LiCeOTe (P4/nmm); HSE06; calculated bandgap energy 2.81 eV
SrLa$_{2}$H$_{8}$ (Immm); HSE06; calculated bandgap energy 2.13 eV
CaRhAlSi$_{2}$ (I-4m2); HSE06; calculated bandgap energy 0.00 eV
ScAm$_{2}$NbO$_{7}$ (Imma); HSE06; calculated bandgap energy 2.51 eV
C12H12ClNO5 (P21); HSE06; calculated bandgap energy 4.77 eV
Na2BiInO4 (P2/m); HSE06; calculated bandgap energy 2.85 eV
SrZnTeO$_{5}$ (C2/c); GW (G0W0 from r2SCAN); calculated bandgap energy 4.36 eV
Cs₂NaAlCl₆ (Fm-3m); HSE06; calculated bandgap energy 5.58 eV
Ba$_{2}$ReO$_{5}$ (Pnma); HSE06; calculated bandgap energy 1.34 eV
Fe$_{2}$RhSe$_{4}$ (C2/m); HSE06; calculated bandgap energy 0.00 eV
Tl2CuRhF6 (Fm-3m); HSE06; calculated bandgap energy 1.45 eV
LiSrLaS$_{3}$ (Pnma); HSE06; calculated bandgap energy 2.81 eV
Li$_{2}$CuBr$_{4}$ (C2/m); HSE06; calculated bandgap energy 2.21 eV
SrY4S5 (C2/m); r2SCAN; calculated bandgap energy 0.00 eV
NiPt (I4/mmm); HSE06; calculated bandgap energy 0.00 eV; vs measured: Pt0.5Ni0.5 (alloy, disordered fcc, Fm-3m): band gap 0 eV (a metal, no gap)
InZrTe (I4/mmm); HSE06; calculated bandgap energy 0.00 eV